Simulation summary

Within r²SCAN+U, VMgTl<sub>2</sub>F<sub>6</sub> in Fm-3m is found to have an electron DOS effective mass of 0.65 mₑ, a conduction-band effective DOS at 300 K of 1.3e+19 per cm³, a splitting between the lowest CB and the next like-spin CB of 1.30 eV, a separation between the spin-up and spin-down conduction band minima of 0.12 eV, a hole effective mass of 39 mₑ and an effective hole mass for density of states calculations of 32 mₑ.
Ag<sub>6</sub>BaTe<sub>4</sub> in Cm was studied in r²SCAN+rVV10, where its electron DOS effective mass equals 0.11 mₑ, its conduction-band effective DOS at 300 K equals 8.7e+17 per cm³, its ΔE to next CB equals 1.13 eV, its hole effective mass equals 0.30 mₑ, its effective hole mass for density of states calculations equals 0.44 mₑ and its N<sub>v</sub> at 300 K equals 7.4e+18 per cm³.
Within r²SCAN, BiAlNi<sub>2</sub>Ti<sub>2</sub> in I-42d is found to have an electron DOS effective mass of 1.1 mₑ, a conduction-band effective DOS at 300 K of 3.1e+19 per cm³, a ΔE to next CB of 0.00 eV, a hole effective mass of 1.9 mₑ, an effective hole mass for density of states calculations of 6.3 mₑ and a N<sub>v</sub> at 300 K of 4e+20 per cm³.
IrMg<sub>2</sub>Na<sub>3</sub>O<sub>6</sub> in C2/m was studied in r²SCAN, where its electron DOS effective mass equals 6.5 mₑ, its conduction-band effective DOS at 300 K equals 4.1e+20 per cm³, its splitting between the lowest CB and the next like-spin CB equals 0.15 eV, its hole effective mass equals 3.4 mₑ, its effective hole mass for density of states calculations equals 11 mₑ and its N<sub>v</sub> at 300 K equals 8.7e+20 per cm³.
Within r²SCAN, Na2ZrSeS2 in C2/m is found to have an electron DOS effective mass of 3.5 mₑ, a conduction-band effective DOS at 300 K of 1.6e+20 per cm³, a ΔE to next CB of 0.04 eV, a hole effective mass of 0.88 mₑ, an effective hole mass for density of states calculations of 0.93 mₑ and a N<sub>v</sub> at 300 K of 2.3e+19 per cm³.
Within r²SCAN+U, Ac<sub>3</sub>CeK<sub>4</sub>O<sub>8</sub> in R-3m is found to have an electron DOS effective mass of 0.38 mₑ, a conduction-band effective DOS at 300 K of 5.9e+18 per cm³, a splitting between the lowest CB and the next like-spin CB of 0.13 eV, a separation between the spin-up and spin-down conduction band minima of 0.01 eV, an effective hole mass for density of states calculations of 16 mₑ and a N<sub>v</sub> at 300 K of 1.6e+21 per cm³.
Within r²SCAN+rVV10, RbK2NaI4 in P2/m is found to have an electron DOS effective mass of 0.33 mₑ, a conduction-band effective DOS at 300 K of 4.8e+18 per cm³, a ΔE to next CB of 0.85 eV, a hole effective mass of 2.4 mₑ, an effective hole mass for density of states calculations of 3.9 mₑ and a N<sub>v</sub> at 300 K of 2e+20 per cm³.
Within r²SCAN+rVV10, C20H12N2O4Pb in P-1 is found to have an electron DOS effective mass of 4.4 mₑ, a conduction-band effective DOS at 300 K of 2.3e+20 per cm³, a ΔE to next CB of 0.17 eV, a hole effective mass of 4.4 mₑ, an effective hole mass for density of states calculations of 5.9 mₑ and a N<sub>v</sub> at 300 K of 3.6e+20 per cm³.
Within r²SCAN+U, CoMn2TiO6 in R3 is found to have an electron DOS effective mass of 6.6 mₑ, a conduction-band effective DOS at 300 K of 4.3e+20 per cm³, a splitting between the lowest CB and the next like-spin CB of 0.15 eV, a separation between the spin-up and spin-down conduction band minima of 1.05 eV, a hole effective mass of 1.5 mₑ and an effective hole mass for density of states calculations of 3.8 mₑ.
ZrCaK<sub>2</sub>Se<sub>4</sub> in P2/m was studied in r²SCAN+rVV10, where its electron DOS effective mass equals 1.1 mₑ, its conduction-band effective DOS at 300 K equals 3e+19 per cm³, its ΔE to next CB equals 1.09 eV, its hole effective mass equals 0.57 mₑ, its effective hole mass for density of states calculations equals 0.78 mₑ and its N<sub>v</sub> at 300 K equals 1.7e+19 per cm³.
Within r²SCAN+U, Sr4MnF10 in I4/m is found to have an electron DOS effective mass of 0.35 mₑ, a conduction-band effective DOS at 300 K of 5.2e+18 per cm³, a splitting between the lowest CB and the next like-spin CB of 1.90 eV, a separation between the spin-up and spin-down conduction band minima of 0.42 eV, a hole effective mass of 16 mₑ and an effective hole mass for density of states calculations of 12 mₑ.
Within r²SCAN+rVV10, Ta<sub>2</sub>Rb<sub>3</sub>AsS<sub>11</sub> in Cc is found to have an electron DOS effective mass of 3.5 mₑ, a conduction-band effective DOS at 300 K of 1.6e+20 per cm³, a ΔE to next CB of 0.00 eV, a hole effective mass of 7.1 mₑ, an effective hole mass for density of states calculations of 8.9 mₑ and a N<sub>v</sub> at 300 K of 6.6e+20 per cm³.
PdZnP<sub>2</sub>O<sub>7</sub> in Imma was studied in r²SCAN, where its electron DOS effective mass equals 4.8 mₑ, its conduction-band effective DOS at 300 K equals 2.6e+20 per cm³, its ΔE to next CB equals 0.34 eV, its hole effective mass equals 0.85 mₑ, its effective hole mass for density of states calculations equals 3.0 mₑ and its N<sub>v</sub> at 300 K equals 1.3e+20 per cm³.
CrSn(PO4)2 in P21/m was studied in r²SCAN+U, where its electron DOS effective mass equals 0.66 mₑ, its conduction-band effective DOS at 300 K equals 1.3e+19 per cm³, its splitting between the lowest CB and the next like-spin CB equals 0.88 eV, its effective hole mass for density of states calculations equals 34 mₑ, its N<sub>v</sub> at 300 K equals 5e+21 per cm³ and its separation of the two highest valence bands in the VBM spin channel equals 0.01 eV.
Cd<sub>3</sub>NaCsO<sub>4</sub> in Cm was studied in r²SCAN, where its electron DOS effective mass equals 0.27 mₑ, its conduction-band effective DOS at 300 K equals 3.4e+18 per cm³, its ΔE to next CB equals 3.50 eV, its hole effective mass equals 3.1 mₑ, its effective hole mass for density of states calculations equals 3.8 mₑ and its N<sub>v</sub> at 300 K equals 1.8e+20 per cm³.
Within r²SCAN, TiZnSb<sub>2</sub>O<sub>6</sub> in P1 is found to have an electron DOS effective mass of 3.8 mₑ, a conduction-band effective DOS at 300 K of 1.9e+20 per cm³, a ΔE to next CB of 0.17 eV, a hole effective mass of 2.2 mₑ, an effective hole mass for density of states calculations of 5.6 mₑ and a N<sub>v</sub> at 300 K of 3.3e+20 per cm³.
Within r²SCAN, MnCa<sub>2</sub>P<sub>2</sub> in Ibam is found to have an electron DOS effective mass of 0.76 mₑ, a conduction-band effective DOS at 300 K of 1.7e+19 per cm³, a splitting between the lowest CB and the next like-spin CB of 0.03 eV, a hole effective mass of 1.6 mₑ, an effective hole mass for density of states calculations of 2.7 mₑ and a N<sub>v</sub> at 300 K of 1.1e+20 per cm³.
MgSb<sub>2</sub>F<sub>8</sub> in C2/m was studied in r²SCAN+rVV10, where its electron DOS effective mass equals 2.1 mₑ, its conduction-band effective DOS at 300 K equals 7.7e+19 per cm³, its ΔE to next CB equals 0.49 eV, its hole effective mass equals 2.0 mₑ, its effective hole mass for density of states calculations equals 5.1 mₑ and its N<sub>v</sub> at 300 K equals 2.9e+20 per cm³.
Within r²SCAN, CuNb(PO4)2 in P21/m is found to have an electron DOS effective mass of 9.7 mₑ, a conduction-band effective DOS at 300 K of 7.5e+20 per cm³, a ΔE to next CB of 0.00 eV, a hole effective mass of 4.1 mₑ, an effective hole mass for density of states calculations of 8.1 mₑ and a N<sub>v</sub> at 300 K of 5.8e+20 per cm³.
C<sub>12</sub>H<sub>8</sub>Cl<sub>2</sub>N<sub>2</sub>O<sub>4</sub>S in P-1 was studied in r²SCAN+rVV10, where its electron DOS effective mass equals 11 mₑ, its conduction-band effective DOS at 300 K equals 8.7e+20 per cm³, its ΔE to next CB equals 0.02 eV, its hole effective mass equals 19 mₑ, its effective hole mass for density of states calculations equals 12 mₑ and its N<sub>v</sub> at 300 K equals 1e+21 per cm³.
Ag2ScF5 in Pnma was studied in r²SCAN, where its electron DOS effective mass equals 0.54 mₑ, its conduction-band effective DOS at 300 K equals 9.9e+18 per cm³, its ΔE to next CB equals 1.36 eV, its hole effective mass equals 8.9 mₑ, its effective hole mass for density of states calculations equals 11 mₑ and its N<sub>v</sub> at 300 K equals 9.5e+20 per cm³.
AlRbBr<sub>6</sub> in P1 was studied in r²SCAN+rVV10, where its electron DOS effective mass equals 8.7 mₑ, its conduction-band effective DOS at 300 K equals 6.5e+20 per cm³, its ΔE to next CB equals 2.53 eV, its hole effective mass equals 4.7 mₑ, its effective hole mass for density of states calculations equals 6.1 mₑ and its N<sub>v</sub> at 300 K equals 3.7e+20 per cm³.
MgBaSiSe<sub>4</sub> in P2<sub>1</sub>/m was studied in r²SCAN+rVV10, where its electron DOS effective mass equals 0.59 mₑ, its conduction-band effective DOS at 300 K equals 1.1e+19 per cm³, its ΔE to next CB equals 0.53 eV, its hole effective mass equals 0.94 mₑ, its effective hole mass for density of states calculations equals 1.5 mₑ and its N<sub>v</sub> at 300 K equals 4.7e+19 per cm³.
SnFeRb<sub>2</sub>Cl<sub>6</sub> in Immm was studied in r²SCAN+U+rVV10, where its electron DOS effective mass equals 2.4 mₑ, its conduction-band effective DOS at 300 K equals 9.6e+19 per cm³, its splitting between the lowest CB and the next like-spin CB equals 0.16 eV, its hole effective mass equals 0.99 mₑ, its effective hole mass for density of states calculations equals 1.8 mₑ and its N<sub>v</sub> at 300 K equals 6.3e+19 per cm³.